Pd8AuSb2 (C2/m)
functional: r2SCAN
Sb 5p orbital occupancy per atom: 3.1
occupied Sb 5p band center relative to the Fermi level: -4.67 eV

Hf$_4$BiAsP$_2$ (P-6m2)
functional: r2SCAN
Hf 5d orbital occupancy per atom: 3.2
occupied Hf 5d band center relative to the Fermi level: -3.21 eV
Bi 6s orbital occupancy per atom: 1.6
occupied Bi 6s band center relative to the Fermi level: -11.47 eV
Bi 6p orbital occupancy per atom: 3.6
occupied Bi 6p band center relative to the Fermi level: -3.09 eV

BaPdSi$_4$ (C2/m)
functional: r2SCAN
Ba 5p orbital occupancy per atom: 5.9
occupied Ba 5p band center relative to the Fermi level: -13.54 eV
Pd 4d orbital occupancy per atom: 9.3
occupied Pd 4d band center relative to the Fermi level: -3.94 eV
Si 3p orbital occupancy per atom: 2.9
occupied Si 3p band center relative to the Fermi level: -3.97 eV

WRu$_3$ (P-6m2)
functional: r2SCAN
W 5d orbital occupancy per atom: 4.9
occupied W 5d band center relative to the Fermi level: -2.86 eV
Ru 4d orbital occupancy per atom: 7.2
occupied Ru 4d band center relative to the Fermi level: -3.04 eV

RbMgAlH$_6$ (Imma)
functional: r2SCAN
Rb 4p orbital occupancy per atom: 6.0
DOS-weighted average of E − E$_{VBM}$ over occupied Rb 4p states: -10.69 eV
Al 3p orbital occupancy per atom: 2.0
DOS-weighted average of E − E$_{VBM}$ over occupied Al 3p states: -3.41 eV
H 1s orbital occupancy per atom: 1.4
DOS-weighted average of E − E$_{VBM}$ over occupied H 1s states: -2.55 eV

La$_2$AgIn$_3$ (P3m1)
functional: r2SCAN
In 5s orbital occupancy per atom: 1.1
occupied In 5s band center relative to the Fermi level: -5.79 eV
In 5p orbital occupancy per atom: 2.2
occupied In 5p band center relative to the Fermi level: -2.11 eV

Pd8Te2Se (C2/m)
functional: r2SCAN
Se 4p orbital occupancy per atom: 4.3
occupied Se 4p band center relative to the Fermi level: -4.95 eV

Sc2B3C2 (Cmmm)
functional: r2SCAN
Sc 3d orbital occupancy per atom: 1.8
occupied Sc 3d band center relative to the Fermi level: -3.08 eV
B 2p orbital occupancy per atom: 2.5
occupied B 2p band center relative to the Fermi level: -5.42 eV
C 2p orbital occupancy per atom: 3.5
occupied C 2p band center relative to the Fermi level: -4.93 eV

BaLuAgTe3 (Cmcm)
functional: r²SCAN+rVV10
Ag 4d orbital occupancy per atom: 9.9
DOS-weighted average of E − E$_{VBM}$ over occupied Ag 4d states: -4.50 eV
Ba 5p orbital occupancy per atom: 6.0
DOS-weighted average of E − E$_{VBM}$ over occupied Ba 5p states: -13.67 eV
Lu 5d orbital occupancy per atom: 2.0
Lu 4f orbital occupancy per atom: 14

Y$_3$MoO$_7$ (C222$_1$)
functional: r²SCAN+U
Y 4d orbital occupancy per atom: 1.1
DOS-weighted average of E − E$_{VBM}$ over occupied Y 4d states: -3.62 eV
Mo 4d orbital occupancy per atom: 3.4
DOS-weighted average of E − E$_{VBM}$ over occupied Mo 4d states: -4.79 eV
O 2p orbital occupancy per atom: 4.9
DOS-weighted average of E − E$_{VBM}$ over occupied O 2p states: -3.23 eV

WMo$_2$Se$_6$ (P-6m2)
functional: r²SCAN+rVV10
W 5d orbital occupancy per atom: 5.0
DOS-weighted average of E − E$_{VBM}$ over occupied W 5d states: -3.12 eV
Mo 4d orbital occupancy per atom: 5.2
DOS-weighted average of E − E$_{VBM}$ over occupied Mo 4d states: -3.02 eV
Se 4p orbital occupancy per atom: 4.2
DOS-weighted average of E − E$_{VBM}$ over occupied Se 4p states: -3.57 eV

Th$_5$Os$_2$Au$_2$ (Cmce)
functional: r2SCAN
Au 5d orbital occupancy per atom: 9.5
occupied Au 5d band center relative to the Fermi level: -5.25 eV

BaBe2(BO3)2 (Fddd)
functional: r2SCAN
Ba 5p orbital occupancy per atom: 5.9
DOS-weighted average of E − E$_{VBM}$ over occupied Ba 5p states: -10.19 eV
B 2p orbital occupancy per atom: 1.1
DOS-weighted average of E − E$_{VBM}$ over occupied B 2p states: -4.27 eV
O 2p orbital occupancy per atom: 5.0
DOS-weighted average of E − E$_{VBM}$ over occupied O 2p states: -2.61 eV

Sc$_2$BiSe (R3m)
functional: r2SCAN
Se 4p orbital occupancy per atom: 4.7
occupied Se 4p band center relative to the Fermi level: -4.94 eV

Sc$_2$Hf$_3$ZrN$_6$ (C2/m)
functional: r2SCAN
Sc 3d orbital occupancy per atom: 1.6
occupied Sc 3d band center relative to the Fermi level: -4.18 eV
Hf 5d orbital occupancy per atom: 2.3
occupied Hf 5d band center relative to the Fermi level: -4.81 eV
Zr 4d orbital occupancy per atom: 2.5
occupied Zr 4d band center relative to the Fermi level: -4.22 eV

Mg5Pt6In (Immm)
functional: r2SCAN
Pt 5d orbital occupancy per atom: 9.3
occupied Pt 5d band center relative to the Fermi level: -3.41 eV
In 5s orbital occupancy per atom: 1.3
occupied In 5s band center relative to the Fermi level: -6.79 eV
In 5p orbital occupancy per atom: 2.6
occupied In 5p band center relative to the Fermi level: -4.23 eV

MnNi$_2$PdPt (P2$_1$/m)
functional: r2SCAN
Pt 5d orbital occupancy per atom: 9.1
occupied Pt 5d band center relative to the Fermi level: -3.54 eV

YZrTaN$_3$ (P2$_1$/m)
functional: r2SCAN
Y 4d orbital occupancy per atom: 1.6
occupied Y 4d band center relative to the Fermi level: -3.84 eV
Zr 4d orbital occupancy per atom: 2.4
occupied Zr 4d band center relative to the Fermi level: -3.77 eV
Ta 5d orbital occupancy per atom: 3.3
occupied Ta 5d band center relative to the Fermi level: -3.59 eV

Mg6Pt5Cu (P2/m)
functional: r2SCAN
Pt 5d orbital occupancy per atom: 9.4
occupied Pt 5d band center relative to the Fermi level: -3.43 eV
Cu 3d orbital occupancy per atom: 9.8
occupied Cu 3d band center relative to the Fermi level: -3.06 eV

YPtGa$_3$ (I4mm)
functional: r2SCAN
Y 4d orbital occupancy per atom: 2.0
occupied Y 4d band center relative to the Fermi level: -2.47 eV
Pt 5d orbital occupancy per atom: 8.9
occupied Pt 5d band center relative to the Fermi level: -3.84 eV
Ga 4s orbital occupancy per atom: 1.0
occupied Ga 4s band center relative to the Fermi level: -6.88 eV

TlBaPS4 (P21/m)
functional: r²SCAN+rVV10
S 3p orbital occupancy per atom: 4.7
DOS-weighted average of E − E$_{VBM}$ over occupied S 3p states: -1.97 eV

C$_8$H$_9$F$_2$N$_3$O$_4$ (P2$_1$)
functional: r²SCAN+rVV10
N 2p orbital occupancy per atom: 3.3
DOS-weighted average of E − E$_{VBM}$ over occupied N 2p states: -4.98 eV
F 2p orbital occupancy per atom: 5.3
DOS-weighted average of E − E$_{VBM}$ over occupied F 2p states: -4.61 eV

La5CoPb3 (P63/mcm)
functional: r2SCAN
Pb 6s orbital occupancy per atom: 1.5
occupied Pb 6s band center relative to the Fermi level: -8.28 eV
Pb 6p orbital occupancy per atom: 2.9
occupied Pb 6p band center relative to the Fermi level: -1.46 eV

Ba4Cu3O6Se (Im-3m)
functional: r2SCAN
Ba 5p orbital occupancy per atom: 5.9
occupied Ba 5p band center relative to the Fermi level: -12.07 eV
Cu 3d orbital occupancy per atom: 9.3
occupied Cu 3d band center relative to the Fermi level: -2.86 eV
O 2p orbital occupancy per atom: 5.2
occupied O 2p band center relative to the Fermi level: -3.06 eV